First-principles data

## IrO6SbSr2 [P21/c, No. 14]
the study of doping limits (r2SCAN, against HSE06's band edges) results
n-type dopability limit below the conduction-band minimum (CBM): 0.99 eV

## KSmP2S6 [P21]
the study of doping limits (r2SCAN, against HSE06's band edges) results
n-type dopability limit below the conduction-band minimum (CBM): 1.04 eV
p-type pinning level E_pin − E_VBM: 0.54 eV

## LaLuSe3 [Pnma, No. 62]
the study of doping limits (r2SCAN+rVV10, against HSE06's band edges) results
n-type dopability limit below the conduction-band minimum (CBM): -1.40 eV
p-type pinning level E_pin − E_VBM: -0.10 eV

## Cu2SeSiTe2 [Cmc21, No. 36]
the study of doping limits (r2SCAN, against HSE06's band edges) results
n-type dopability limit below the conduction-band minimum (CBM): 0.47 eV
p-type pinning level E_pin − E_VBM: -0.53 eV
lower of the n-type and p-type doping limits: -0.53 eV

## B3BiS6 [P63/m, No. 176]
the study of doping limits (r2SCAN, against HSE06's band edges) results
n-type dopability limit below the conduction-band minimum (CBM): 1.03 eV

## CdGeIn3N5 [P21, No. 4]
the study of doping limits (r2SCAN, against HSE06's band edges) results
n-type dopability limit below the conduction-band minimum (CBM): -1.77 eV
p-type pinning level E_pin − E_VBM: 2.14 eV

## Ga3MgP5Sn [C2221, No. 20]
the study of doping limits (r2SCAN, against HSE06's band edges) results
n-type dopability limit below the conduction-band minimum (CBM): 0.66 eV
p-type pinning level E_pin − E_VBM: 0.90 eV
lower of the n-type and p-type doping limits: 0.66 eV

## Ag2HgGeTe2S2 [C2]
the study of doping limits (r2SCAN+rVV10, against HSE06's band edges) results
n-type dopability limit below the conduction-band minimum (CBM): 0.12 eV